Computed values

Q: What does r2SCAN+rVV10 give for Ba2GeTcO6 (Cmmm)?
A: The ΔE$_{f}$ is -2.44 eV atom⁻¹.